Simulation summary

* BaSrZrPbO₆ [Pmmm]: SevenNet-0 (machine-learned potential) formation energy from the elements -2.5 eV atom⁻¹